Calculated properties

We ran r2SCAN+rVV10 on AgVO3·H2O (Pnma) and found that its valence band DOS mass is 18 m₀, its Nv at 300 K is 1.8e+21 cm^-3 and its valence-band separation Ev1 − Ev2 is 0.00 eV.
We ran r2SCAN+rVV10 on NpSe2I2 (C2/m) and found that its valence band DOS mass is 6.3 m₀, its Nv at 300 K is 3.9e+20 cm^-3 and its ΔE to next VB (same spin) is 0.00 eV.
We ran r2SCAN+U+rVV10 on Co(NO3)2·2H2O (P2_1/c) and found that its valence band DOS mass is 9.4 m₀, its Nv at 300 K is 7.2e+20 cm^-3 and its ΔE to next VB (same spin) is 0.06 eV.
When Fe(SCN)2 (C2/m) is calculated with r2SCAN+rVV10, the valence band DOS mass is 11 m₀, the Nv at 300 K is 9.6e+20 cm^-3 and the ΔE to next VB (same spin) is 0.58 eV.
We ran r2SCAN+rVV10 on Bi3InSe6 (P2_1/m) and found that its valence band DOS mass is 1.6 m₀, its Nv at 300 K is 5e+19 cm^-3 and its valence-band separation Ev1 − Ev2 is 0.09 eV.
When CoWTeO6 (P21212) is calculated with r2SCAN+U+rVV10, the valence band DOS mass is 4.4 m₀, the Nv at 300 K is 2.3e+20 cm^-3 and the ΔE to next VB (same spin) is 0.29 eV.
We ran r2SCAN+rVV10 on LiZnCl3 (Cmc2_1) and found that its valence band DOS mass is 2.5 m₀, its Nv at 300 K is 1e+20 cm^-3 and its valence-band separation Ev1 − Ev2 is 0.06 eV.
When PbCdOF2 (Cmcm) is calculated with r2SCAN+rVV10, the valence band DOS mass is 2.2 m₀, the Nv at 300 K is 8.2e+19 cm^-3 and the valence-band separation Ev1 − Ev2 is 0.22 eV.